ωB97M-V//r2SCAN+rVV10 run on bare CaO(100), reaction CaCl2(py)* + 2 H* (on O) → Ca vacancy holding 2 H + CaCl2(py)(g) (py = pyridine) at a top Ca atom (originally bonded to 5 O), 1.37 nm² cell (remark: not checked against measurements; a state may be metastable) finished: desorption energy (E_des) of the etch product = 4.24 eV
r2SCAN+rVV10 run on CrF3(01-12) at its fivefold site, reaction Cr(CH3)* + 2 F* → Cr vacancy + CrF2(CH3)(g) at a top Cr atom (originally bonded to 5 F), lateral cell area of 1.27 nm² (remark: not checked against measurements; includes a rearrangement of the surface) finished: desorption energy (E_des) of the etch product = 5.63 eV